Computed values

* CaYPd (Pnma), wavelength: 633, thickness: 10: PBE lowest principal plasma energy 1.74 eV, reflectivity at 633 nm 56 %, −ε′/ε″ (633 nm) 0.48, lightness L* 76, color coordinate a* 0.00, b* (yellowness/blueness) 13
* NaHg₂ (P6/mmm): r2SCAN lowest principal plasma energy 5.91 eV, solar absorptivity of a planar surface 32 %, −ε′/ε″ (555 nm) 0.00, reflectivity at 555 nm 64 %, visible light transmission (VLT) at 10 nm film thickness 28 %, polarised reflectance contrast ΔR at 555 nm 36 points
* Li₃MgAu₂In₂ (P-4m2): r2SCAN lowest principal plasma energy 7.01 eV, solar absorptivity of a planar surface 24 %, −ε′/ε″ (633 nm) 3.61, reflectivity at 633 nm 86 %, visible light transmission (VLT) at 10 nm film thickness 72 %
* KBa₃F₆ (R-3m): r2SCAN lowest principal plasma energy 0.01 eV, solar absorptivity of a planar surface 73 %
* LuCI (C2/m): r²SCAN+rVV10 lowest principal plasma energy 0.74 eV, solar absorptivity of a planar surface 61 %, −ε′/ε″ (633 nm) 0.00, reflectivity at 633 nm 34 %, polarised reflectance contrast ΔR at 633 nm 63 points, visible light transmission (VLT) at 10 nm film thickness 87 %
* PtGaAl (F-43m), wavelength: 633, thickness: 10: r2SCAN lowest principal plasma energy 8.34 eV, Ep,mid/Ep,max of the three principal plasma energies 1, reflectivity at 633 nm 88 %, −ε′/ε″ (633 nm) 3.46, lightness L* 93, color coordinate a* -8
* ScTiN2 (R-3m): r2SCAN lowest principal plasma energy 3.05 eV, solar absorptivity of a planar surface 47 %, visible light transmission (VLT) at 200 nm film thickness 1 %, Ep,mid/Ep,max of the three principal plasma energies 1
* Y₂HS₂ (P4/nmm): r²SCAN+rVV10 lowest principal plasma energy 0.53 eV, solar absorptivity of a planar surface 63 %, −ε′/ε″ (633 nm) 0.00, reflectivity at 633 nm 23 %
* o-MAX TiMo₂AlC₂, wavelength: 633, thickness: 10: PBEsol lowest principal plasma energy 2.40 eV, Ep,mid/Ep,max of the three principal plasma energies 1, reflectivity at 633 nm 48 %, −ε′/ε″ (633 nm) 0.00, lightness L* 74, color coordinate a* 2
* Pd₄CuAl₃ (Im-3m), wavelength: 633, thickness: 10: PBEsol lowest principal plasma energy 6.29 eV, reflectivity at 633 nm 64 %, −ε′/ε″ (633 nm) 1.02, lightness L* 77, color coordinate a* 4, b* (yellowness/blueness) 19
* BaOsB (P4/nmm), wavelength: 1000, thickness: 10: r2SCAN lowest principal plasma energy 1.51 eV, Ep,mid/Ep,max of the three principal plasma energies 1, reflectivity at 1000 nm 39 %, −ε′/ε″ (1000 nm) 0.15, lightness L* 60, color coordinate a* -4
* SrYSn₆ (P4/mmm), wavelength: 633, thickness: 10: PBE lowest principal plasma energy 5.84 eV, reflectivity at 633 nm 79 %, −ε′/ε″ (633 nm) 1.24, lightness L* 90, color coordinate a* 1, b* (yellowness/blueness) 4
* ScBr2 (P-3m1), wavelength: 633, thickness: 10: r²SCAN+rVV10 lowest principal plasma energy 0.39 eV, optical transmission window width above the lowest-energy plasmon 2.52 eV, reflectivity at 633 nm 23 %, −ε′/ε″ (633 nm) 0.00, lightness L* 35, color coordinate a* 28
* CaCo₂Si₂ (I4/mmm), wavelength: 633, thickness: 10: PBEsol lowest principal plasma energy 3.66 eV, reflectivity at 633 nm 47 %, −ε′/ε″ (633 nm) 0.09, lightness L* 71, color coordinate a* 4, b* (yellowness/blueness) -4
* KB₂P₂ (Pmc2₁): r2SCAN lowest principal plasma energy 0.98 eV, solar absorptivity of a planar surface 53 %, −ε′/ε″ (633 nm) 0.00, reflectivity at 633 nm 55 %, visible light transmission (VLT) at 10 nm film thickness 96 %, polarised reflectance contrast ΔR at 633 nm 68 points
* Li16In2S7 (I4/mmm), wavelength: 633, thickness: 10: r2SCAN lowest principal plasma energy 0.00 eV, Ep,mid/Ep,max of the three principal plasma energies 1, optical transmission window width above the lowest-energy plasmon 0.00 eV, reflectivity at 633 nm 37 %, −ε′/ε″ (633 nm) 0.00, lightness L* 56
* B2 ruthenium aluminide (Pm-3m), wavelength: 800, thickness: 10: PBEsol lowest principal plasma energy 7.87 eV, reflectivity at 800 nm 92 %, −ε′/ε″ (800 nm) 5.62, lightness L* 61, color coordinate a* 16, b* (yellowness/blueness) -12
* BaMg₃Al₂ (P6/mmm), wavelength: 250, thickness: 10: PBEsol lowest principal plasma energy 4.10 eV, Ep,mid/Ep,max of the three principal plasma energies 0.78, reflectivity at 250 nm 70 %, −ε′/ε″ (250 nm) 2.01, lightness L* 85, color coordinate a* 0.00
* Mg₂TiRu₂ (I4/mmm), wavelength: 633, thickness: 10: PBEsol lowest principal plasma energy 3.93 eV, Ep,mid/Ep,max of the three principal plasma energies 1, reflectivity at 633 nm 56 %, −ε′/ε″ (633 nm) 0.00, lightness L* 81, color coordinate a* -4
* RbCuTe₂ (P4/nmm): r²SCAN+rVV10 lowest principal plasma energy 0.11 eV, solar absorptivity of a planar surface 44 %, −ε′/ε″ (633 nm) 0.92, reflectivity at 633 nm 59 %
* YNiSi₃ (Cmmm), wavelength: 200, thickness: 10: r2SCAN lowest principal plasma energy 2.59 eV, Ep,mid/Ep,max of the three principal plasma energies 0.92, reflectivity at 200 nm 52 %, −ε′/ε″ (200 nm) 0.47, lightness L* 77, color coordinate a* 0.00
* TaNbN₂Cl₂ (Pmm2): r²SCAN+rVV10 lowest principal plasma energy 0.21 eV, solar absorptivity of a planar surface 58 %, −ε′/ε″ (633 nm) 0.00, reflectivity at 633 nm 45 %
* Y₃Sc₆Tl₂PbC₃ (P4/mmm), wavelength: 633, thickness: 10: r2SCAN lowest principal plasma energy 1.49 eV, Ep,mid/Ep,max of the three principal plasma energies 1, reflectivity at 633 nm 48 %, −ε′/ε″ (633 nm) 0.00, lightness L* 75, color coordinate a* 1
* K2Lu3Zn6Ge4 (P-3m1), wavelength: 633, thickness: 10: r2SCAN lowest principal plasma energy 0.20 eV, Ep,mid/Ep,max of the three principal plasma energies 1, reflectivity at 633 nm 44 %, −ε′/ε″ (633 nm) 0.00, lightness L* 74, color coordinate a* -3